Computed values

formula	theory	remark	thermochemical threshold energy at 0 K [eV]
gas-phase dissociative ionization e⁻ + MgCp(CF3) → MgCp + CF3⁺ + 2 e⁻	PBE0-D3(BJ)//ωB97X-D3(BJ)	not checked against measurements	11.83
gas-phase ion-pair formation e⁻ + VCpF → VCp⁺ + F⁻ + e⁻	CCSD(T)//ωB97X-D3(BJ)	not checked against measurements	9.05
the gas-phase ion-pair formation e⁻ + Nb(CF3)Cl4 → NbCl4⁺ + CF3⁻ + e⁻	ωB97M-V//ωB97X-D3(BJ)	not checked against measurements	7.50
ionizing collision of an electron with a free HfCl3(OAc) molecule producing HfCl2(OAc) + Cl⁺ + 2e	CCSD(T)//ωB97X-D3(BJ)	not checked against measurements	18.11